DFT results

Calculations on Si on N's site in h-BN (P63/mmc) with DD-RSH-CAM yield a closest silicon–boron distance, charge state -1 of 1.88 Å, an off-centre displacement of the Si atom at charge -1 of 1.11 Å, a closest silicon–boron distance, charge state -2 of 1.89 Å and an off-centre displacement of the Si atom at charge -2 of 1.21 Å.